{"formula": "rhombohedral ordered In0.4Ga0.6P", "sg": "R3m", "xc": "MACE-MPA-0 (machine-learned potential)", "elastic constant C44 [GPa]": 31.27, "Poisson's ratio (Hill average)": 0.291, "Vickers hardness (empirical estimate) [GPa]": 5.324, "longitudinal speed of sound in a polycrystal [km/s]": 5.304, "transverse speed of sound in a polycrystal [km/s]": 2.882, "elastic Debye temperature [K]": 335.5}
{"formula": "hexagonal AuNaSe", "sg": "P63/mmc", "xc": "PET-MAD-S 1.6 (machine-learned potential)", "remark": "doubtful: the cell is unstable against strain in DFT", "elastic constant C44 [GPa]": 7.30, "Poisson's ratio (Hill average)": 0.366, "longitudinal speed of sound in a polycrystal [km/s]": 2.816, "transverse speed of sound in a polycrystal [km/s]": 1.295, "elastic Debye temperature [K]": 152.7}
{"formula": "FePtNi", "sg": "P3m1", "xc": "PET-OMat-S (machine-learned potential)", "elastic constant C44 [GPa]": 68.22, "Poisson's ratio (Hill average)": 0.312, "longitudinal speed of sound in a polycrystal [km/s]": 4.825, "transverse speed of sound in a polycrystal [km/s]": 2.524, "elastic Debye temperature [K]": 357.0}
{"formula": "rock-salt AsIn", "measured": "AsIn (F-43m): Poisson's ratio 0.3, longitudinal speed of sound 4.35 km/s, transverse speed of sound 2.35 km/s; AsIn (zincblende, F-43m): Debye temperature 250.9 K (0 K, calorimetric)", "xc": "DFT-r2SCAN", "elastic constant C44 [GPa]": 23.56, "Poisson's ratio (Hill average)": 0.300, "longitudinal speed of sound in a polycrystal [km/s]": 4.154, "transverse speed of sound in a polycrystal [km/s]": 2.221, "elastic Debye temperature [K]": 259.7}
{"formula": "rhombohedral Co3FeGeSi3", "sg": "R3", "xc": "PET-OMat-S (machine-learned potential)", "elastic constant C44 [GPa]": 105.1, "Poisson's ratio (Hill average)": 0.272, "longitudinal speed of sound in a polycrystal [km/s]": 6.805, "transverse speed of sound in a polycrystal [km/s]": 3.810, "elastic Debye temperature [K]": 563.0}
{"formula": "trigonal Co2In3Ni", "sg": "P-3m1", "xc": "PET-OMat-S (machine-learned potential)", "elastic constant C44 [GPa]": 34.41, "Poisson's ratio (Hill average)": 0.345, "longitudinal speed of sound in a polycrystal [km/s]": 4.263, "transverse speed of sound in a polycrystal [km/s]": 2.075, "elastic Debye temperature [K]": 278.9}
{"formula": "LiFeMn2O6", "sg": "R3", "xc": "SevenNet-l3i5 (machine-learned potential)", "elastic constant C44 [GPa]": 55.47, "Poisson's ratio (Hill average)": 0.284, "longitudinal speed of sound in a polycrystal [km/s]": 6.923, "transverse speed of sound in a polycrystal [km/s]": 3.801, "elastic Debye temperature [K]": 589.1}
{"formula": "rhombohedral AlInO3", "sg": "R32", "xc": "MACE-MPA-0 (machine-learned potential)", "elastic constant C44 [GPa]": 79.94, "Poisson's ratio (Hill average)": 0.299, "longitudinal speed of sound in a polycrystal [km/s]": 7.199, "transverse speed of sound in a polycrystal [km/s]": 3.855, "elastic Debye temperature [K]": 579.1}